DFT results

[GGA-PBEsol] Nb2AlC MAX phase (P63/mmc), Pt substituting for Al, 1 in 8: density of states N(E) averaged over approximately EF ± 0.4 eV = 0.412 states/eV per atom
[r²SCAN] AgAlSiTe4 (No. 82): a = 6.167 Å, c-axis lattice parameter = 11.46 Å
[HSE] HfZr6In (No. 187), Ta substituting for Zr (site 1 of 2), dopant: Ta, 8.33%: density of states N(E) averaged over approximately EF ± 0.4 eV = 0.652 states/eV per atom
[HSE] Hf5TaC4N2 (No. 164): density of states N(E) averaged over approximately EF ± 0.4 eV = 0.153 states/eV per atom